Calculated properties

CsTaO$_{3}$ [P4mm]
functional: r²SCAN
bulk elastic modulus: 74 GPa